DFT results

ωB97M-V//ωB97X-D3(BJ) gives the F⁻ + ReF4⁺ ion-pair channel of gas-phase ReF5 under electron impact (remark: not checked against measurements) a thermochemical threshold energy at 0 K of 10.53 eV.
PBE0-D3(BJ)//ωB97X-D3(BJ) predicts that the gas-phase dissociative electron attachment e⁻ + Ge(CH2tBu)Cl3 → GeCl3⁻ + CH2tBu (remark: not checked against measurements) has a thermochemical threshold energy at 0 K of -0.58 eV.
CCSD(T)//ωB97X-D3(BJ) predicts that the gas-phase dissociative electron attachment e⁻ + MoFCl2 → MoFCl + Cl⁻ (remark: not checked against measurements) has a thermochemical threshold energy at 0 K of 0.50 eV.
B2GP-PLYP-D3(BJ)//ωB97X-D3(BJ) gives the gas-phase ion-pair formation e⁻ + AlH(OSiH3) → AlH⁺ + SiH3O⁻ + e⁻ (remark: not checked against measurements) a thermochemical threshold energy at 0 K of 9.33 eV.
CCSD(T)//ωB97X-D3(BJ) predicts that the gas-phase dissociative ionization e⁻ + styrene → Ph + C2H3⁺ + 2 e⁻ has a thermochemical threshold energy at 0 K of 13.56 eV.
ωB97M-V//ωB97X-D3(BJ) gives the Cl⁻ + ZnH⁺ ion-pair channel of gas-phase ZnHCl under electron impact (remark: not checked against measurements) a thermochemical threshold energy at 0 K of 8.88 eV.
ωB97M-V//ωB97X-D3(BJ) predicts that the gas-phase ion-pair formation e⁻ + Ni(dmap)2 → Ni(dmap)⁻ + dmap⁺ (rearranged) + e⁻ (dmap: 1-dimethylamino-2-propoxo) (remark: not checked against measurements; a ground state's spin is unsure) has a thermochemical threshold energy at 0 K of 9.02 eV.
ωB97M-V//ωB97X-D3(BJ) gives the reaction RuOF(g) + e⁻ → RuO⁻(g) + F(g) (remark: not checked against measurements; a ground state's spin is unsure) a thermochemical threshold energy at 0 K of 3.48 eV.
ωB97M-V//ωB97X-D3(BJ) gives the gas-phase ion-pair formation e⁻ + 2-C4F8 → CF3CFCCF3⁺ (rearranged) + F⁻ + e⁻ (parent molecule: (E)-octafluoro-2-butene) (remark: not checked against measurements) a thermochemical threshold energy at 0 K of 9.87 eV.
CCSD(T)//ωB97X-D3(BJ) predicts that the gas-phase dissociative ionization e⁻ + GaH2(NHtBu) → GaH(NHtBu) + H⁺ + 2 e⁻ (remark: not checked against measurements) has a thermochemical threshold energy at 0 K of 17.09 eV.
r2SCAN-D4//ωB97X-D3(BJ) predicts that the reaction AlH2(AsH3)(g) + e⁻ → AlH2⁻(g) + AsH3(g) (remark: not checked against measurements) has a thermochemical threshold energy at 0 K of -0.41 eV.
B2GP-PLYP-D3(BJ)//ωB97X-D3(BJ) gives the reaction SbOCl(g) + e⁻ → SbO⁻(g) + Cl(g) (remark: not checked against measurements) a thermochemical threshold energy at 0 K of 1.93 eV.
CCSD(T)//ωB97X-D3(BJ) predicts that the gas-phase dissociative ionization e⁻ + MoMeCl3 → MoCl3 + CH3⁺ + 2 e⁻ (remark: not checked against measurements) has a thermochemical threshold energy at 0 K of 12.05 eV.
PBE0-D3(BJ)//ωB97X-D3(BJ) gives the gas-phase EI fragmentation ZrH2 + e⁻ → [ZrH]⁺ + H + 2e⁻ (remark: not checked against measurements) a thermochemical threshold energy at 0 K of 9.52 eV.
r2SCAN-D4//ωB97X-D3(BJ) gives the reaction RuI2(CO)4(g) + e⁻ → RuI(CO)4⁻(g) + I(g) (remark: not checked against measurements) a thermochemical threshold energy at 0 K of -0.83 eV.
B2GP-PLYP-D3(BJ)//ωB97X-D3(BJ) gives electron-impact dissociative attachment of PCl2 gas forming PCl and Cl⁻ (remark: not checked against measurements) a thermochemical threshold energy at 0 K of -0.27 eV.